First-principles data

amorphous InGaZnO4 of low density (5.24 g/cm³), O atom (bonded to 1 In, 2 Ga and 1 Zn; to 1 In, 1 Ga and 1 Zn without the defect; 3.36 Å from the defect) at an O vacancy holding one H (charge -1; as H on metal; the missing O was bonded to 1 In, 2 Ga and 1 Zn; nearest metals Zn at 1.6 Å, In at 2.0 Å, Ga at 2.3 Å, In at 3.2 Å and Ga at 3.4 Å); HSE06 on r2SCAN geometries (remark: such values missed their lab check; a learned potential made the glass; it may ionize in a larger cell; metals trap two of the electrons, and in HSE06 such forms are almost never as stable as charge +1); C_Q (e²qQ/h) of ¹⁷O -2.49 MHz